DFT results

When the gas-phase dissociation SnMe(vinyl) → Sn(vinyl) + CH3 is calculated with PBE0-D3(BJ)//ωB97X-D3(BJ) (remark: not checked against measurements), the BDE(0 K) is 2.32 eV.
We ran DFT-r2SCAN on HfO2:Al,Nb (6.25 and 6.25 cat%, respectively) in the monoclinic P21/c phase (on a (001) polar-phase template at -2% epitaxial strain, in its own energetically favored orientation, one Hf28Al2Nb2O64 quasirandom configuration) (remark: not checked against measurements) and found that its ⟨ε^S⟩, static relative permittivity is 18.1, its clamped out-of-plane static dielectric constant with the long axis normal to the film and the 2-fold axis in-plane is 15.5, its one third of the trace of the optical dielectric tensor is 4.64, its lowest principal clamped static permittivity ε^S is 15.0, its second-largest principal static permittivity at constant strain is 19.5 and its highest principal static relative permittivity at constant strain is 19.8.
We ran PBEsol (partly with r2SCAN force constants) + T-matrix and Boltzmann transport on Na on Sn's site in rutile SnO2 (space group P42/mnm) (charge -3, no free-carrier scattering, 1e20 defects/cm³) (remark: the same calculation in r2SCAN missed its lab check on dopants that give free carriers; the change in the bonds probably reaches beyond the atoms calculated) and found that its mean inverse phonon lifetime at 1.5 THz from the defect mass difference alone is 0.54 ns⁻¹, its mean inverse phonon lifetime at 2 THz from the defect mass difference alone is 1.8 ns⁻¹, its mean inverse phonon lifetime at 3 THz from the defect mass difference alone is 11 ns⁻¹, its mean inverse phonon lifetime at 4 THz from the defect mass difference alone is 36 ns⁻¹, its mean inverse phonon lifetime at 6 THz from the defect mass difference alone is 49 ns⁻¹ and its mean inverse phonon lifetime at 8 THz from the defect mass difference alone is 62 ns⁻¹.
When the reaction Sn(acac)2* + F* + Hacac(g) → Sn(acac)3* + HF(g) at a top Sn atom (originally bonded to 6 F) on SnF4 (001) surface (surface unit cell of 1.65 nm²) is calculated with rev-vdW-DF2//r2SCAN+rVV10 (remark: not checked against measurements; a state may be metastable; crowded by its periodic images), the energy change on ligand uptake is 0.78 eV.
We ran RPBE//rev-vdW-DF2 on the MoSi2(10-11) surface reaction SiHBr3* → SiBr3* + H* (hexagonal crystal structure, Si-terminated slab) (remark: not checked against measurements; the surface itself rearranges) and found that its reaction energy for separately adsorbed reactants and products is -0.28 eV.
When the gas-phase dissociation Ga(EtCp)Me⁻ (rearranged) → Ga(EtCp) + CH3⁻ is calculated with ωB97M-V//ωB97X-D3(BJ) (remark: not checked against measurements), the ΔE_diss(0 K) is 1.90 eV.
We ran B2GP-PLYP-D3(BJ)//ωB97X-D3(BJ) on the gas-phase dissociative electron attachment e⁻ + TiCl3(NCO) → TiCl2(NCO)⁻ + Cl (remark: not checked against measurements) and found that its E_th (thermochemical, 0 K) is 2.01 eV.
When the aqueous equilibrium [B(OH)4]⁻ + C6H6O2 ⇌ [B(C6H4O2)(OH)2]⁻ + 2 H2O (ligand, in any protonation state: catecholate) is calculated with r2SCAN-D4/SMD//B3LYP-D4 with no outer waters (remark: not checked against measurements, and ωB97M-V/SMD's mean absolute error on binding constants is 8.1 log units), the logarithm of the equilibrium constant (log_10 K) at 25 °C is 7.1.